r²SCAN+rVV10 run on hydroxylated α-cristobalite SiO2(101) (4.9 OH/nm², single silanols), etch step (*O)3Si(NH2) + H2O(g) → (*O)2Si(NH2)(OH) + *OH (H2O breaking the Si-O back bond), in-plane cell area of 1.63 nm² finished: Si-O distance at the transition state (a bond that the reaction forms) = 1.74 Å, O-H distance at the transition state (a bond that the reaction forms) = 0.99 Å, scissile O–H bond length in the transition structure = 1.73 Å, scissile Si–O bond length in the transition structure = 2.05 Å
ωB97M-V/SMD//B3LYP-D4 with 12 explicit outer waters run on [PtCl3(OH)(H2O)2] = [PtCl3(OH)2(H2O)]⁻ + H⁺ in aqueous solution (remark: this method missed its lab check; the method's mean absolute error on like measurements is 1.6 log units; a species may have a lower form) finished: pKa value at 25 °C = 2.9, standard free energy of reaction (ΔG°_r, 25 °C) = 16.8 kJ mol⁻¹
r²SCAN ΔSCF on r²SCAN+rVV10 geometries run on clean RuAl(110), C atom (in C10H9Co2O4; bonded to O and Co, and to 2 Ru and Al of the surface) of reacted dicobalt hexacarbonyl tert-butylacetylene (split into C10H9Co2O4 (on Al and Ru), 2 × CO (on Ru) and H (on Ru)), surface coverage 1.00 nm⁻² (remark: its lab check passed, but had no case like this; other products may be lower) finished: C 1s binding energy (referenced to the Fermi level, calibrated to one measured line) = 285.39 eV
ωB97M-V//ωB97X-D3(BJ) run on cleavage of the Al(OH)2–F bond in gas-phase AlF(OH)2 (remark: not checked against measurements) finished: BDE(0 K) = 6.78 eV
optB88-vdW//rev-vdW-DF2 run on ring cleavage of surface-bound cyclo[C(CH2CH3)(O)CHCHCHCH] to give the open-chain species CH3CH2C(O)CHCHCHCH* on Ru(0001) (remark: not checked against measurements) finished: Δ_rE for separately adsorbed species = -0.51 eV
optB88-vdW//rev-vdW-DF2 run on reaction Ti(N(CH3)2)(NH2)(Cp)* → Ti(N(CH3)2)(Cp)* + NH2* on N/Ti-terminated TiN(100) (remark: this method puts whole depositions too far uphill) finished: Δ_rE for separately adsorbed species = 1.10 eV
r²SCAN with HSE06 band edges run on ZrO2 (space group Pca21), vanadium (V, which isn't a vacancy) on Zr's site (remark: this method missed its lab check on levels) finished: zero-phonon line for hole capture in charge state -1 = 2.79 eV, E_rel (h⁺ capture at q = -1) = 1.00 eV, average phonon energy for hole capture in charge state -1 = 57 meV, lower bound on the HR factor for hole capture at charge -1 = 17.6, classical energy barrier for hole capture by multiphonon emission at charge -1 = 0.80 eV, emission linewidth at room temperature for hole capture by the -1 charge state = 0.63 eV
harmonic transition-state theory on r²SCAN+rVV10//rev-vdW-DF2 run on reaction of AlCl* with H* forming Al* and HCl* on Al/Sc-terminated Al3Sc(111) (remark: the same calculation in rev-vdW-DF2 missed its lab check on barriers; only an estimate, as no saddle converged) finished: base-10 logarithm of the per-site forward rate constant in s⁻¹ at 200 °C and unit coverages = -6.3, base-10 logarithm of the per-site forward rate constant in s⁻¹ at 300 °C and unit coverages = -2.7, base-10 logarithm of the per-site forward rate constant in s⁻¹ at 400 °C and unit coverages = -0.2, base-10 logarithm of the per-site reverse rate constant in s⁻¹ at 300 °C and unit coverages = 12.7
rev-vdW-DF2//PBE0-D3(BJ) run on the gas-phase reaction Mo(CH2CHCH2)4 → Mo(CH2CHCH2)2 + CH2CHCH2CH2CHCH2 (remark: not checked against measurements; a ground state's spin is unsure) finished: 298 K enthalpy of reaction = 240.5 kJ mol⁻¹
r2SCAN meta-GGA run on cubic Cu (space group Fm-3m), substrate-free layer, 3.1 nm thick, parallel to the (111) plane, 15-monolayer film, J ∥ [1-21], 300 K (remark: not checked against measurements) finished: G_ball/W (ΔE_F = -0.2 eV) = 42.7 G₀/nm, G_ball/W (ΔE_F = -0.1 eV) = 43.0 G₀/nm, G_ball/W (ΔE_F = +0.1 eV) = 43.6 G₀/nm, G_ball/W (ΔE_F = +0.2 eV) = 43.6 G₀/nm
ωB97M-V//ωB97X-D3(BJ) run on gas-phase dissociation MoCl4(OiPr)⁺ → MoCl3(OiPr)⁺ + Cl (remark: not checked against measurements; far from the other functionals; the ion is at best metastable) finished: energy change on dissociation at 0 K = 1.55 eV
detailed balance with unit sticking on RPBE//rev-vdW-DF2 run on CH3C(CH3)NH* on Mo(111) (remark: the same calculation in rev-vdW-DF2 missed its lab check on binding energies) finished: log₁₀ of the desorption rate coefficient in s⁻¹ at 200 °C = 9.3, log₁₀ of the desorption rate coefficient in s⁻¹ at 300 °C = 10.8, log₁₀ of the desorption rate coefficient in s⁻¹ at 400 °C = 11.8
r²SCAN+rVV10 run on freestanding (011)-oriented HfO2 thin film 12 cation layers thick, cut from the ferroelectric orthorhombic Pca2_1 phase, c as the polar axis, unpassivated (remark: not checked against measurements; includes the effect of the field from its faces' net charge; it may have no barrier to the lower form; only metastable) finished: slab energy in excess of the bulk crystal divided by the total area of both surfaces = 2.402 J/m², energy above the bulk monoclinic (P21/c) polymorph = 508.8 meV per cation, relative energy (vs. this slab's lowest-energy structure found) = 86 meV per cation
r2SCAN meta-GGA run on non-crystalline InGaZnO4, Zn atom (bonded to 4 O and 1 H; to 5 O without the defect; 1.68 Å from the defect) at interstitial H (charge -1; as H on metal; nearest metals Zn at 1.6 Å, Zn at 1.7 Å, In at 3.2 Å, In at 3.2 Å and Ga at 3.3 Å) (remark: not checked against measurements; a learned potential made the glass; usually not the lowest form at this charge; without the cell's charged background, about 0.2 eV higher per unit of positive charge; with the core hole its sign may differ) finished: ΔE_B(Zn 1s, initial state) with respect to the pristine-film Zn average = 0.25 eV, ΔE_B(Zn 1s, initial state) with respect to the same site in the defect-free cell = 0.49 eV
r²SCAN+rVV10 run on Hf(NMe2)4 adsorbed on bare GaN(10-10), adsorbed without dissociation, 0.55/nm² finished: shortest Hf_ads–N_surf bond distance = 2.15 Å, shortest N_ads–Ga_surf bond distance = 1.97 Å, largest Δd(Hf-N) on adsorption = 0.336 Å, largest Δd(C-N) on adsorption = 0.037 Å
harmonic transition-state theory on rev-vdW-DF2 run on reaction SiH3N(CH3)2* → SiH2N(CH3)2* + H* on Co/Si-terminated CoSi(100) precovered with 1.3 iPr-amd per nm², 1.56 nm² cell, iPr-amd: N,N'-diisopropylacetamidinate (remark: this method missed its lab check on clean surfaces' barriers; may be too fast, as any rise to the separated fragments isn't counted) finished: common logarithm of the reaction probability per surface collision from the gas phase at 300 °C, layer blocking not included = 0.0
HISS run on interstitial O in amorphous In-Ga-Zn oxide (In:Ga:Zn = 1:1:2), at a site where it rests at charge 0 as a peroxide ion, with O bonded to Ga at 1.90 Å, In at 2.47 Å, and O bonded to Ga at 1.89 Å, Zn at 2.03 Å (remark: a learned potential made the glass; not checked against measurements, and a related check on crystals missed; a single hole may be bound too weakly; one site in one model; includes a lasting rearrangement of the glass; a lower form of another sort isn't counted) finished: (1-/2-) level's depth below the conduction band minimum = 2.33 eV, (1-/2-) level relative to the valence band maximum = 1.14 eV
HSE06 hybrid DFT run on 2H-MoSe2, substitutional Cr on the Mo site (remark: unreliable, as a larger cell changes the relaxation energy greatly; this method missed its lab check on levels) finished: E_rel (h⁺ capture at q = -1) = 0.10 eV, average phonon energy for hole capture in charge state -1 = 23 meV
LAK + Boltzmann transport with a constant mean free path run on orthorhombic Ge1 Sc1 (space group Cmcm), relaxed using the r2SCAN functional, c the shortest axis and b the longest (remark: the same calculation in r2SCAN missed its lab check; so anisotropic that a polycrystal's value can lie far from the mean) finished: 295 K Hall concentration (unsigned, from the mean Hall coefficient) = 2.24 ×10²² cm⁻³, Hall mobility per nanometre of carrier mean free path (T = 295 K) = 1.77 cm²/Vs
r²SCAN on r²SCAN+rVV10 geometries run on adsorbate-free cubic-phase TaN(100) with structural distortion, intact adsorbed SiMe2(NMe2)2, surface coverage 0.65 nm⁻² (remark: the thin slab distorts; the surface is metastable, as it has a lower form; partly dissociated, with a bond stretched by over 18%) finished: work function after adsorption = 2.71 eV
DFT-LDA run on wurtzite AlN doped with 16.7% In on the cation sites, (0001) growth plane, +3% biaxial strain, disorder represented by a single quasi-random Al40In8N48 supercell (remark: the same calculation in HSE06 missed its lab check) finished: theoretical band gap (counting any defect levels) = 2.63 eV
transition-state theory on HSE06-D3(BJ)//r²SCAN+rVV10 run on non-crystalline Al2O3 with 7.2 surface OH groups per square nanometer, reaction O-H* + MoO2Br2 → O-MoO2Br* + HBr at a full inhibitor layer of bis(dimethylamino)dimethylsilane (bound by SiMe2(NMe2)2 + H* → SiC4H12N* + C2H7N; 1.8 per nm²), in-plane cell area 1.11 nm², pressure of the gas 10 Pa (remark: not checked against measurements; an unconfirmed saddle; one patch of a glass that a learned potential made; the slab has a lower form; with estimated vibrations) finished: Arrhenius E_a of the reaction from the adsorbed state at 400 °C = 0.98 eV, log10 k_fwd (k_fwd in s⁻¹, adsorbed reactant) at 400 °C = 5.9, log10 of the reaction probability at 400 °C = -0.8
RPBE ΔSCF on r²SCAN+rVV10 geometries run on uncovered (111) face of rhodium, C atom (bonded to 3 F and C; C-F 1.34 to 1.35 Å, C-C 1.51 Å) of intact adsorbed hexafluoroacetylacetone (enol), surface coverage 1.01 nm⁻² (remark: not checked against measurements) finished: core-level C 1s binding-energy shift (relative to C bonded to 3 F and C in gaseous Hhfac, 1.34, 1.34, 1.34 and 1.52 Å from its heavy neighbours, after adding the adsorbate-free surface's work function) = -2.39 eV
r²SCAN ΔSCF on r²SCAN+rVV10 geometries run on clean NiAl(110), F atom (bonded to Ti, and to Al of the surface; one of 3 alike) of intact adsorbed TiF4, surface coverage 1.08 nm⁻² (remark: its lab check passed, but had no case like this) finished: F 1s binding energy (referenced to the Fermi level, calibrated to one measured line) = 685.18 eV